Calculated properties

PBEsol on rescaled r²SCAN geometries gives the Al-O complex (substitutional Al and off-center substitutional O on two Ir sites) in cubic Ir in #225 (108-site supercell, 4.85 Å apart, on lattice sites 4.72 Å apart, sharing no host neighbours, O beside 3 Ir) (remark: the same calculation in r2SCAN missed its lab check on indium's pairs in Cu and Ag; may include binding to the vacancy beside O) a binding energy (positive for attraction) of -0.025 eV. RPBE on r²SCAN+rVV10 geometries predicts that h-BN monolayer, free-standing, with a 21.8° tilt grain boundary of 5- and 7-membered rings with like-atom B-B bonds, and one V atom (remark: the same calculation in r2SCAN+rVV10 missed its lab check) has an E$_{sheet}$ + E$_{free}$ atom − E$_{sheet}$+atom at the most stable site of 0.87 eV, a transition-state energy relative to the isolated atom, for passage through the sheet of 0.83 eV, an energy at the most stable site relative to an adatom on the pristine sheet of -0.59 eV and a relative energy of the pass-through transition state (zero: adatom on pristine sheet) of 1.11 eV. HSE06+rVV10 on r²SCAN+rVV10 geometries gives single Sn atom on suspended single-layer 1H-WSe$_2$ with one V_Se in the top face (remark: the same calculation in r2SCAN+rVV10 missed its lab check) an E$_{sheet}$ + E$_{free}$ atom − E$_{sheet}$+atom at the most stable site of 3.55 eV, a transition-state energy relative to the isolated atom, for passage through the sheet of 2.84 eV, an energy at the most stable site relative to an adatom on the pristine sheet of -2.57 eV and a relative energy of the pass-through transition state (zero: adatom on pristine sheet) of 3.82 eV. RPBE on rescaled r²SCAN geometries predicts that a pair of fluorine and oxygen interstitials in tetragonal CuAl$_2$ in #140 (θ phase structure, 96-site supercell, 4.47 Å apart, sharing no host neighbours, F beside 2 Al, O beside 4 Al) (remark: not checked against measurements) has a binding energy (positive for attraction) of 0.021 eV. HSE06+rVV10 on r²SCAN+rVV10 geometries gives one Pt atom on free-standing monolayer 1T-PtSe2 with one Pt vacancy (remark: the same calculation in r2SCAN+rVV10 missed its lab check; a much deeper state that heals the lattice may be missing; a lower state that displaces an atom of the sheet isn't counted) an E$_{sheet}$ + E$_{free}$ atom − E$_{sheet}$+atom at the most stable site of 5.50 eV and an energy at the most stable site relative to an adatom on the pristine sheet of -2.32 eV. rev-vdW-DF2 on r²SCAN+rVV10 geometries predicts that one Al atom on free-standing monolayer h-BN with an isolated B vacancy, rim-substituted by 3 O atoms (remark: the same calculation in r2SCAN+rVV10 missed its lab check) has an E$_{sheet}$ + E$_{free}$ atom − E$_{sheet}$+atom at the most stable site of 0.48 eV, a transition-state energy relative to the isolated atom, for passage through the sheet of 0.94 eV, an energy at the most stable site relative to an adatom on the pristine sheet of -0.16 eV and a relative energy of the pass-through transition state (zero: adatom on pristine sheet) of 1.26 eV. RPBE on rescaled r²SCAN geometries predicts that the W-H pair (W on Cu's site and interstitial H) in Cu in Fm-3m (108-site supercell) (remark: not checked against measurements) has an E$_{bind}$ for the most energetically favourable geometry found (positive if bound) of 0.198 eV. r2SCAN predicts that the Ga_Ag–In_Ag defect pair in cubic Ag in #225 (108-site supercell, 3.06 Å apart, on lattice sites 2.90 Å apart, sharing 4 host neighbours) (remark: this method missed its lab check on indium's pairs in Cu and Ag) has a binding energy (positive for attraction) of -0.048 eV. r2SCAN gives the nitrogen-oxygen complex with each atom occupying its own nickel vacancy in an off-centre position in cubic NiAl in #221 (CsCl type structure, 108-site supercell, 2.43 Å apart, on lattice sites 2.86 Å apart, sharing 2 host neighbours, N beside 1 Ni and 4 Al, O beside 4 Al) (remark: not checked against measurements; may include binding to the vacancies beside the guests; the interaction reaches far, so further shells and periodic images may matter) a binding energy (positive for attraction) of 0.652 eV. r²SCAN+rVV10 predicts that single Mo atom on freestanding 1T-PtS$_2$ monolayer with two S vacancies at nearest sites on opposite faces (remark: this method missed its lab check; includes a lasting relaxation of the sheet; the empty opening is metastable; a lower state that displaces an atom of the sheet isn't counted) has an E$_{sheet}$ + E$_{free}$ atom − E$_{sheet}$+atom at the most stable site of 4.57 eV, a relative energy of the deepest site (zero: Mo atom in its bulk) of 1.43 eV and an energy at the most stable site relative to an adatom on the pristine sheet of -2.65 eV. rev-vdW-DF2 gives Ni adatom on free-standing 1L 1H-TaS$_2$ with one V_Ta point defect (remark: the same calculation in r2SCAN+rVV10 missed its lab check) an E$_{sheet}$ + E$_{free}$ atom − E$_{sheet}$+atom at the most stable site of 7.43 eV, a transition-state energy relative to the isolated atom, for passage through the sheet of -7.16 eV, a relative energy of the deepest site (zero: Ni atom in its bulk) of -2.55 eV, a transition-state energy for passing through the sheet, relative to bulk Ni of -2.28 eV, an energy at the most stable site relative to an adatom on the pristine sheet of -3.13 eV and a relative energy of the pass-through transition state (zero: adatom on pristine sheet) of -2.85 eV. HSE06+rVV10 on r²SCAN+rVV10 geometries gives one ruthenium atom on an unsupported InSe monolayer with one selenium vacancy on the upper side (remark: the same calculation in r2SCAN+rVV10 missed its lab check) an E$_{sheet}$ + E$_{free}$ atom − E$_{sheet}$+atom at the most stable site of 6.00 eV, a transition-state energy relative to the isolated atom, for passage through the sheet of -1.96 eV, an energy at the most stable site relative to an adatom on the pristine sheet of -4.69 eV and a relative energy of the pass-through transition state (zero: adatom on pristine sheet) of -0.65 eV. HSE06+rVV10 on r²SCAN+rVV10 geometries predicts that one Cs atom on free-standing monolayer h-BN with a divacancy (remark: the same calculation in r2SCAN+rVV10 missed its lab check) has an E$_{sheet}$ + E$_{free}$ atom − E$_{sheet}$+atom at the most stable site of 3.89 eV, a transition-state energy relative to the isolated atom, for passage through the sheet of 1.72 eV, an energy at the most stable site relative to an adatom on the pristine sheet of -3.60 eV and a relative energy of the pass-through transition state (zero: adatom on pristine sheet) of 2.00 eV. r²SCAN+rVV10 predicts that Mn single atom on a free-standing 1H-MoSe$_2$ monolayer with a single O-for-Se substitution in the top Se layer (remark: this method missed its lab check) has an E$_{sheet}$ + E$_{free}$ atom − E$_{sheet}$+atom at the most stable site of 1.55 eV, a transition-state energy relative to the isolated atom, for passage through the sheet of 0.84 eV, a relative energy of the deepest site (zero: Mn atom in its bulk) of 1.90 eV, a transition-state energy for passing through the sheet, relative to bulk Mn of 4.29 eV, an energy at the most stable site relative to an adatom on the pristine sheet of -0.67 eV and a relative energy of the pass-through transition state (zero: adatom on pristine sheet) of 1.72 eV. RPBE on r²SCAN+rVV10 geometries predicts that a lone Ir atom on free-standing graphene with a triangular tetravacancy (central C and its three neighbours missing) singly H-terminated at its 6 rim sites (remark: the same calculation in r2SCAN+rVV10 missed its lab check; a lower state that displaces an atom of the sheet isn't counted) has an E$_{sheet}$ + E$_{free}$ atom − E$_{sheet}$+atom at the most stable site of 2.51 eV and an energy at the most stable site relative to an adatom on the pristine sheet of -1.86 eV. rev-vdW-DF2 on r²SCAN+rVV10 geometries gives one Bi atom on free-standing graphene with a Stone-Wales defect (remark: the same calculation in r2SCAN+rVV10 missed its lab check) an E$_{sheet}$ + E$_{free}$ atom − E$_{sheet}$+atom at the most stable site of 0.44 eV, a transition-state energy relative to the isolated atom, for passage through the sheet of 7.86 eV, an energy at the most stable site relative to an adatom on the pristine sheet of -0.26 eV and a relative energy of the pass-through transition state (zero: adatom on pristine sheet) of 8.04 eV. PBEsol on rescaled r²SCAN geometries gives the Al_Mo-C_i pair in cubic Mo in #229 (108-site supercell) (remark: not checked against measurements; the interaction reaches far, so further shells and periodic images may matter) an E$_{bind}$ for the most energetically favourable geometry found (positive if bound) of 0.405 eV. HSE06+rVV10 on r²SCAN+rVV10 geometries predicts that single Hf atom on suspended single-layer 1T-PtSe$_2$ with one V_Se in the top face (remark: the same calculation in r2SCAN+rVV10 missed its lab check; a lower state that displaces an atom of the sheet isn't counted) has an E$_{sheet}$ + E$_{free}$ atom − E$_{sheet}$+atom at the most stable site of 7.99 eV. HSE06+rVV10 on r²SCAN+rVV10 geometries gives one lithium atom on an unsupported GaSe monolayer with one selenium vacancy on the upper side (remark: the same calculation in r2SCAN+rVV10 missed its lab check; a site away from the opening is lower) an E$_{sheet}$ + E$_{free}$ atom − E$_{sheet}$+atom at the most stable site of 2.14 eV and an energy at the most stable site relative to an adatom on the pristine sheet of -1.22 eV. r²SCAN+rVV10 gives one Sn atom on a perfect InSe monolayer without a substrate (remark: this method missed its lab check) an E$_{sheet}$ + E$_{free}$ atom − E$_{sheet}$+atom at the most stable site of 1.23 eV, a transition-state energy relative to the isolated atom, for passage through the sheet of 0.28 eV, a relative energy of the deepest site (zero: Sn atom in its bulk) of 2.16 eV and a transition-state energy for passing through the sheet, relative to bulk Sn of 3.67 eV. HSE06+rVV10 on r²SCAN+rVV10 geometries predicts that single Pd atom on suspended single-layer 1T-PtS$_2$ with one V_S in the top face (remark: the same calculation in r2SCAN+rVV10 missed its lab check) has an E$_{sheet}$ + E$_{free}$ atom − E$_{sheet}$+atom at the most stable site of 4.26 eV, a transition-state energy relative to the isolated atom, for passage through the sheet of -0.30 eV, an energy at the most stable site relative to an adatom on the pristine sheet of -2.14 eV and a relative energy of the pass-through transition state (zero: adatom on pristine sheet) of 1.83 eV. HSE06+rVV10 on r²SCAN+rVV10 geometries gives one W atom on free-standing pristine monolayer 1H-MoS2, at 2% biaxial tension (remark: the same calculation in r2SCAN+rVV10 missed its lab check; a lower state that displaces an atom of the sheet isn't counted) an E$_{sheet}$ + E$_{free}$ atom − E$_{sheet}$+atom at the most stable site of 4.31 eV. r²SCAN+rVV10 gives one K atom on a perfect InSe monolayer without a substrate (remark: this method missed its lab check; may not be converged) an E$_{sheet}$ + E$_{free}$ atom − E$_{sheet}$+atom at the most stable site of 1.67 eV, a transition-state energy relative to the isolated atom, for passage through the sheet of 0.98 eV, a relative energy of the deepest site (zero: K atom in its bulk) of -0.75 eV and a transition-state energy for passing through the sheet, relative to bulk K of 1.90 eV. PBEsol on rescaled r²SCAN geometries predicts that the Ru-Ru pair (Ru on Al's site) in Al in Fm-3m (108-site supercell, 3.12 Å apart, on lattice sites 2.82 Å apart, sharing 4 host neighbours) (remark: the same calculation in r2SCAN missed its lab check on indium's pairs in Cu and Ag; takes r2SCAN's k-mesh correction, which is too large for this functional; the interaction reaches far, so further shells and periodic images may matter; may not be converged with the k-mesh) has a binding energy (positive for attraction) of 0.199 eV. HSE06+rVV10 on r²SCAN+rVV10 geometries gives single-atom Au on a suspended graphene monolayer with a 21.8° misorientation tilt grain boundary built from pentagons and heptagons (remark: the same calculation in r2SCAN+rVV10 missed its lab check) an E$_{sheet}$ + E$_{free}$ atom − E$_{sheet}$+atom at the most stable site of 0.46 eV, a transition-state energy relative to the isolated atom, for passage through the sheet of 6.93 eV, an energy at the most stable site relative to an adatom on the pristine sheet of -0.15 eV and a relative energy of the pass-through transition state (zero: adatom on pristine sheet) of 7.24 eV. rev-vdW-DF2 on r²SCAN+rVV10 geometries gives one Cr atom on free-standing monolayer 1H-MoS2 with O in place of both S atoms of one column (remark: the same calculation in r2SCAN+rVV10 missed its lab check) an E$_{sheet}$ + E$_{free}$ atom − E$_{sheet}$+atom at the most stable site of 1.62 eV and an energy at the most stable site relative to an adatom on the pristine sheet of -0.24 eV. r²SCAN+rVV10 predicts that one W atom on free-standing monolayer 1T-HfSe2 with one Se vacancy in the upper face (remark: this method missed its lab check) has an E$_{sheet}$ + E$_{free}$ atom − E$_{sheet}$+atom at the most stable site of 4.55 eV, a relative energy of the deepest site (zero: W atom in its bulk) of 3.80 eV and an energy at the most stable site relative to an adatom on the pristine sheet of -0.53 eV. r²SCAN+rVV10 on rev-vdW-DF2 geometries predicts that one Rh atom on suspended single-layer 1H-NbS$_2$ with two vertically aligned S vacancies, one per face (remark: this method missed its lab check; noisy, as this method makes the sheet falsely magnetic) has an E$_{sheet}$ + E$_{free}$ atom − E$_{sheet}$+atom at the most stable site of 6.29 eV, a transition-state energy relative to the isolated atom, for passage through the sheet of -4.60 eV, an energy at the most stable site relative to an adatom on the pristine sheet of -2.16 eV and a relative energy of the pass-through transition state (zero: adatom on pristine sheet) of -0.47 eV. RPBE on r²SCAN+rVV10 geometries predicts that single Pt adatom on a free-standing pristine 1T-ZrS$_2$ monolayer (remark: the same calculation in r2SCAN+rVV10 missed its lab check) has an E$_{sheet}$ + E$_{free}$ atom − E$_{sheet}$+atom at the most stable site of 3.97 eV. rev-vdW-DF2 on r²SCAN+rVV10 geometries predicts that single Zn atom on freestanding 1T-TiS$_2$ monolayer with two S vacancies at nearest sites on opposite faces (remark: the same calculation in r2SCAN+rVV10 missed its lab check; the empty opening is metastable) has an E$_{sheet}$ + E$_{free}$ atom − E$_{sheet}$+atom at the most stable site of 0.74 eV, a transition-state energy relative to the isolated atom, for passage through the sheet of 0.07 eV, an energy at the most stable site relative to an adatom on the pristine sheet of -0.12 eV and a relative energy of the pass-through transition state (zero: adatom on pristine sheet) of 0.70 eV. r²SCAN+rVV10 predicts that Al single atom on a free-standing 1H-MoS$_2$ monolayer with a single O-for-S substitution in the top S layer (remark: this method missed its lab check) has an E$_{sheet}$ + E$_{free}$ atom − E$_{sheet}$+atom at the most stable site of 2.34 eV, a transition-state energy relative to the isolated atom, for passage through the sheet of 1.69 eV, a relative energy of the deepest site (zero: Al atom in its bulk) of 1.40 eV, a transition-state energy for passing through the sheet, relative to bulk Al of 5.43 eV, an energy at the most stable site relative to an adatom on the pristine sheet of -0.76 eV and a relative energy of the pass-through transition state (zero: adatom on pristine sheet) of 3.27 eV. HSE06+rVV10 on r²SCAN+rVV10 geometries gives single Sn adatom on a free-standing pristine 1T-PtS$_2$ monolayer (remark: the same calculation in r2SCAN+rVV10 missed its lab check; may not be converged) an E$_{sheet}$ + E$_{free}$ atom − E$_{sheet}$+atom at the most stable site of 2.30 eV and a transition-state energy relative to the isolated atom, for passage through the sheet of 0.95 eV.